{"formula": "Co2Ni2Ga3Hg", "sg": "Fmmm", "xc": "r2SCAN", "average distance d_avg from Hg to the 8 nearest atoms [Å]": 2.560}
{"formula": "LiTlCl2", "sg": "Cmcm", "xc": "PBEsol", "enthalpy of formation [eV per atom]": -1.41}
{"formula": "Ag3ScIn2Te6", "sg": "C2", "xc": "LDA", "enthalpy of formation [eV per atom]": -0.32}
{"formula": "AuCd", "sg": "R-3m", "xc": "r2SCAN", "remark": "doubtful: two programs disagree under PBEsol", "c-axis length [Å]": 14.04}
{"formula": "Ti2NbAlC2", "sg": "P3m1", "xc": "MACE-MPA-0 (machine-learned potential)", "remark": "without LO-TO splitting", "highest-frequency Γ mode without LO–TO splitting [cm⁻¹]": 648}
{"formula": "SrZn2Al2", "sg": "P4/mmm", "xc": "MACE-MPA-0 (machine-learned potential)", "Voigt–Reuss–Hill shear modulus [GPa]": 34.94, "E_Hill [GPa]": 86.00, "C11 [GPa]": 89.58, "C12 [GPa]": 22.23, "C13 [GPa]": 40.01, "C33 [GPa]": 100.2}
{"formula": "Sn4S5", "sg": "I4/m", "xc": "PBEsol", "C33 [GPa]": 110.1, "C44 [GPa]": 14.43, "Poisson's ratio ν_H in the Hill approximation": 0.323, "longitudinal wave velocity of the polycrystalline aggregate [km/s]": 4.073, "transverse elastic wave velocity in the polycrystal [km/s]": 2.083, "Debye temperature from elastic constants [K]": 241.4}
{"formula": "V2WB6", "sg": "R-3m", "xc": "r2SCAN", "DOS within ~0.2 eV of E_F [states/eV per atom]": 0.425}
{"formula": "ScAgCd2", "sg": "Fm-3m", "case": "in the ScAgZn2 lattice", "xc": "r2SCAN", "avg. NN distance r_NN [Å]": 2.771, "mean distance d_avg of the 8 nearest atoms from the Cd site [Å]": 2.771}
{"formula": "ZnHgGe2O6", "sg": "R3", "xc": "PBEsol", "volume per atom [Å3/atom]": 10.2}
{"formula": "Zn3SnS4", "sg": "I-42m", "xc": "PET-OMat-S (machine-learned potential)", "volume per atom [Å3/atom]": 23.2}
{"formula": "MgPt4PdSb", "sg": "P4/mmm", "xc": "PBEsol", "lowest zone-center optical phonon frequency (negative if imaginary) [cm⁻¹]": 72.81, "phonon-limited in-plane resistivity ρ_ab at room temperature [uOhm cm]": 10.99, "phonon resistivity ρ_ph parallel to c at room temperature [uOhm cm]": 10.61, "electron-phonon coupling constant λ": 0.194, "electron mean free path at room temperature [nm]": 15.86}
{"formula": "Cs2NbOF5", "sg": "I4mm", "xc": "r2SCAN", "volume per atom [Å3/atom]": 21.6}
{"formula": "ScNbO4", "sg": "Cmc21", "case": "+2.4% biaxial strain in the (001) plane, other dimensions held", "xc": "PBEsol", "remark": "without LO-TO splitting", "highest-frequency Γ mode without LO–TO splitting [cm⁻¹]": 918}
{"formula": "Al3PSb2", "sg": "P3m1", "case": "-1.6% uniaxial strain along [0001]", "xc": "HSE06", "calculated minimum direct band gap [eV]": 0.925}
{"formula": "ordered InSe0.25S0.75", "sg": "Cm", "case": "-1% isotropic strain within the (100) plane", "xc": "HSE06+D3(BJ)", "volume per atom [Å3/atom]": 25.8}